{"formula": "cubic BaSnO3", "sg": "Pm-3m", "experiment": "shear modulus 99.9 GPa (cubic, ceramic), Young's modulus 244 GPa (cubic, ceramic, 298 K, about 95% dense)", "xc": "DFT (PBEsol)", "Hill-averaged shear modulus GH [GPa]": 98.40, "aggregate Young's modulus Y (VRH) [GPa]": 242.9, "single-crystal elastic constant C11 [GPa]": 285.5, "single-crystal elastic constant C12 [GPa]": 85.63, "single-crystal elastic constant C44 [GPa]": 97.39}
{"formula": "WSeTe", "sg": "P63mc", "xc": "hybrid DFT (HSE06)", "calculated Eg [eV]": 1.24}
{"formula": "NbWIr6", "sg": "P-6m2", "case": "-1% uniaxial strain along [0001]", "xc": "revPBE", "density of states within about 0.2 eV of the Fermi energy [states/eV per atom]": 0.434}
{"formula": "orthorhombic Hg3SeTe2", "sg": "C222", "xc": "PET-OMat-S (machine-learned potential)", "volume [A^3/atom]": 31.0}